Calculated properties

crystal	space group	case	method	remark	result
lutetium-doped wurtzite Al0.75Sc0.25N (12.5% of cation sites)	-	0 GPa, Al30Sc12Lu6N48 quasirandom supercell, single configuration, one polar domain	r²SCAN+rVV10	not checked against measurements	piezoelectric coefficient e33 2.64 C/m²; piezoelectric coefficient e31 -0.78 C/m²; piezoelectric coefficient e15 -0.24 C/m²; effective e31 of a clamped film -2.54 C/m²
In(CH3)3 on bare Al(111)	-	coverage 0.91 per nm², reacted: split into InC2H6 (on Al) and CH3 (on Al), 1 In-C bond opened	r²SCAN+rVV10	this method missed its lab check; other products may be lower	ΔE_ads, reactive, from the gas phase (exothermic < 0) -1.15 eV
3C-CSi	#216	cobalt dopant on a silicon site, under the most favourable growth conditions for the dopant, Δμ_Co = -0.4 eV and Δμ_Si = -0.59 eV relative to the elemental phases	r²SCAN with HSE06 band edges	not checked against measurements	energy of formation for net charge +1 with the electron chemical potential at the VBM 2.40 eV; energy of formation for net charge 0 with the electron chemical potential at the VBM 3.81 eV; energy of formation for net charge -1 with the electron chemical potential at the VBM 5.64 eV; energy of formation for net charge -2 with the electron chemical potential at the VBM 7.94 eV; defect formation energy at mid-gap 3.51 eV
amorphous gallium zinc oxide with an atomic Ga:Zn ratio of 5:1	-	O atom (bonded to 3 Ga; 2.81 Å from the defect) at interstitial H (charge -1; as H on metal; nearest metals Ga at 1.5 Å, Ga at 1.8 Å, Ga at 3.0 Å, Ga at 3.1 Å and Ga at 3.2 Å)	LAK on r²SCAN geometries	such values missed their lab check; a learned potential made the glass; usually not the lowest form at this charge	nuclear quadrupole coupling constant C_Q of ¹⁷O 4.37 MHz
gas-phase dissociation CH2=CHCN⁺ → CH2CCN⁺ + H	-	parent molecule: acrylonitrile	ωB97M-V//ωB97X-D3(BJ)	not checked against measurements	energy change on dissociation at 0 K 3.07 eV
the reaction SiBrCl* → SiCl* + Br* on Si-terminated NbSi2(10-12)	-	-	harmonic transition-state theory on rev-vdW-DF2	this method missed its lab check on barriers; the saddle has no imaginary mode on a rigid slab; the surface itself rearranges	log10(k_f/s⁻¹) at 200 °C 11.1; log10(k_f/s⁻¹) at 300 °C 11.3; log10(k_f/s⁻¹) at 400 °C 11.4; log10 of the site-normalized backward rate constant in s⁻¹ at unit coverages, 300 °C 3.2
gaseous In(EtCp)Me⁺	-	singlet, cation of: (ethylcyclopentadienyl)(methyl)indium	ωB97X-D3(BJ)	-	smallest indium–carbon internuclear separation (central atom to ligand) 2.091 Å; longest In(center)–C(ligand) distance 2.381 Å; C-In-EtCp angle 175 degrees
CCHCHCHCHC on Ru(10-11)	-	-	rev-vdW-DF2	this method missed its lab check	formation energy relative to CH4(g) and H2(g) 4.13 eV